Computed values

According to DFT (PBEsol), ordered Mg$_{0.125}$Cd$_{0.875}$Te [P3m1] has a mean atomic volume of 34.1 A^3/atom.

According to DFT-LDA, YIr$_2$Sn [I4/mmm] has a calculated electronic band gap of 0.00 eV.

According to BEEF-vdW, Pd$_2$PtSe$_6$ [R$\bar{3}$] has a formation energy from the elements of -0.26 eV/atom.

According to r2SCAN meta-GGA, Li2CdSiSe4 [I-4] has a mean atomic volume of 24.3 A^3/atom.

At the r2SCAN meta-GGA level, Na$_2$SiSeO$_6$ [R3] (+2.25% biaxial strain in the (11-20) plane) shows a lowest ω$_{opt}$(Γ) (< 0 if imaginary) of 185.0 1/cm, a ⟨ε$_∞$⟩ of 3.047 and a direction-averaged n(0) of 1.746.

According to rVV10, NbSTe [P3m1] (remark: without LO-TO splitting) has a maximum zone-center phonon frequency (no LO-TO splitting) of 321 1/cm.

At the r2SCAN meta-GGA level, CuAl$_4$ [R$\bar{3}$m] (on the lattice of AgAl4) shows an average DOS within approximately ±0.2 eV of the Fermi level of 0.384 states/eV per atom, a free-carrier plasma energy averaged over all directions of 8.812 eV, a ħω_p,ab of 9.080 eV, a ħω_p,c of 8.251 eV, a direction-averaged resistivity scaling figure of merit (ρ$_{0λ}$) of 7.929 10⁻¹⁶ Ω m² and a ρλ perpendicular to the c-axis of 7.416 10⁻¹⁶ Ω m².

According to SCAN+rVV10, Pd3PtS8 [P-3m1] (remark: doubtful: so small a gap may close between the k-points) has a calculated electronic band gap of 0.10 eV.

According to DD-RSH-CAM, Mg3SSe2 [Immm] (at 2.5 GPa) has a calculated E$_g$ (direct) of 3.266 eV.

According to SevenNet-0+D3(BJ) (machine-learned potential), ordered Sn$_{0.5}$Si$_{0.5}$O$_2$ [Pnc2] has a mean atomic volume of 10.3 A^3/atom.

According to RPA@r²SCAN, NbMo [Imma] has a formation energy from the elements of -0.11 eV/atom.

At the HSE06 hybrid DFT level, SrCaCo4Ge4 [Cmmm] (remark: without LO-TO splitting) shows a maximum zone-center phonon frequency (no LO-TO splitting) of 309 1/cm.

According to MACE-MPA-0 (machine-learned potential), TaNi$_5$ [Cmmm] (remark: without LO-TO splitting) has a maximum zone-center phonon frequency (no LO-TO splitting) of 248 1/cm.

At the HSE06 hybrid DFT level, ordered Sn$_{0.25}$Si$_{0.75}$ [R3m] shows a mean atomic volume of 23.5 A^3/atom.

According to SevenNet-l3i5 (machine-learned potential), VGaF$_6$ [R$\bar{3}$] (+2.25% biaxial strain in the (0001) plane, other dimensions held) (remark: without LO-TO splitting) has a maximum zone-center phonon frequency (no LO-TO splitting) of 645 1/cm.

At the SevenNet-l3i5 (machine-learned potential) level, RuPt$_4$ [I4/m] shows a bulk modulus B of 260 GPa.

According to HSE06 hybrid DFT, RhZr2 [I4/mcm] (remark: without LO-TO splitting) has a maximum zone-center phonon frequency (no LO-TO splitting) of 209 1/cm.

According to r2SCAN meta-GGA, PbMnF$_6$ [R$\bar{3}$] has a mean atomic volume of 14.5 A^3/atom.

According to r²SCAN+rVV10, Sr$_2$K$_2$NiO$_2$Te$_2$ [I4/mmm] (remark: not the ground state) has a formation energy from the elements of -1.53 eV/atom.

According to HSE06 hybrid DFT, Ag$_2$MnSbS$_4$ [I$\bar{4}$2m] has an average DOS within approximately ±0.4 eV of the Fermi level of 0.091 states/eV per atom, a spin polarisation in the vicinity of the Fermi level of -41.28 % and a largest local spin magnetic moment μ$_{spin}$ of 4.408 Bohr magnetons.

According to HSE06 hybrid DFT, BaPdSiGe2 [I4mm] ((100) plane strained biaxially by +3%) (remark: without LO-TO splitting) has a maximum zone-center phonon frequency (no LO-TO splitting) of 264 1/cm.

At the HSE06 hybrid DFT level, Hf3NbBi2P2 [P3m1] shows a calculated electronic band gap of 0.00 eV.

At the r2SCAN meta-GGA level, Zn$_6$S$_3$SeTe$_2$ [P3m1] shows a mean atomic volume of 23.0 A^3/atom.

According to r2SCAN meta-GGA, KBeSb [P$\bar{6}$m2] has a reciprocal of the direction-averaged inverse hole effective mass of 0.300 m0.

At the HSE06 hybrid DFT level, In2Ga3AsP4 [R3m] shows a calculated E$_g$ (direct) of 1.065 eV.

At the MACE-MPA-0+D3(BJ) (machine-learned potential) level, BaCaZnAs2 [Cmc21] shows a mean atomic volume of 26.1 A^3/atom.

At the DFT (PBEsol) level, ordered Hg$_{0.25}$Mg$_{0.75}$S$_{0.75}$Te$_{0.25}$ [R3m] shows a mean atomic volume of 25.4 A^3/atom.

According to r2SCAN meta-GGA, ScAl$_5$N$_6$ [P3m1] (-3% biaxial strain in the (0001) plane) has a (0001) out-of-plane strain of 1.800 %.

According to HISS, FeCo$_2$NiB$_2$ [Fmm2] has a magnetization M of 1.01 μB/atom.

At the DFT (PBEsol) level, FePtNi$_2$N [P4/mmm] (remark: not the ground state) shows a bulk modulus B of 250 GPa.

At the DFT (PBEsol) level, MgB2O4 [C2/c] shows a Hill shear modulus of 91.79 GPa, a Young's modulus (Voigt–Reuss–Hill average) of 230.1 GPa, a Poisson's ratio ν$_H$ in the Hill approximation of 0.253, a polycrystalline longitudinal elastic wave velocity v$_l$ of 9.154 km s⁻¹ and an aggregate shear-wave velocity V$_S$ of 5.262 km s⁻¹.

According to r2SCAN meta-GGA, RhAlCu$_4$ [P4/mmm] has a product of resistivity and electron mean free path along the c direction of 12.68 10⁻¹⁶ Ω m².